DFT results

r2SCAN (our DFT code, on a learned potential's structure) gives a Σ = 13 (510) tungsten grain boundary with Si inserted into interstice 1 a specific resistance of 1.193 fΩ m².

r2SCAN (our DFT code, on a learned potential's structure) predicts that a Σ5(310) grain boundary in Cu with Si for its tight atom has a specific resistance of 0.4272 fΩ m².

LDA (SIESTA, on a learned potential's structure, single-ζ) predicts that a (10-14) grain boundary in Ru with F for its tight atom has a specific resistance of 0.7105 fΩ m².

LDA (SIESTA, on a learned potential's structure, single-ζ) predicts that a Σ5 twist (100) grain boundary in Cu with its roomy atom taken out and its tight atom taken out has a specific resistance of 0.2218 fΩ m².